the gas-phase protolysis Ga(C2H5)(OH)2 + H2O → Ga(OH)3 + C2H6 / r2SCAN-D4//ωB97X-D3(BJ) (remark: the same calculation in ωB97M-V missed its lab check on activation energies) / activation enthalpy at 298 K relative to the separated reactants on the singlet surface: 50.3 kJ/mol
the gas-phase reaction Mo(MeCp)(CO)(NO) + C6H5OH → MoH(OC6H5)(MeCp)(CO)(NO), second reactant: a molecular model of a phenolic hydroxyl; surface modeled: an oxidised carbon mask, or a resist / PBE0-D3(BJ)//ωB97X-D3(BJ) (remark: not checked against measurements) / activation enthalpy at 298 K relative to the separated reactants on the singlet surface: -26.3 kJ/mol